* NbMo3S6Se2 (Pm): GFN1-xTB (tight binding) (remark: doubtful: it relaxed to a cell whose proportions differ from the given one's by over 8%) lowest ω_opt(Γ) (< 0 if imaginary) 13.95 cm^-1
* Ba2H3NS6 (P-62m): r2SCAN lowest ω_opt(Γ) (< 0 if imaginary) -47.67 cm^-1
* In2BN3 (Cmc2_1): PET-OMAD-S+D3(BJ) (machine-learned potential) lowest ω_opt(Γ) (< 0 if imaginary) 107.3 cm^-1
* NbTiO4 (Cmmm): PBE lowest ω_opt(Γ) (< 0 if imaginary) 117.4 cm^-1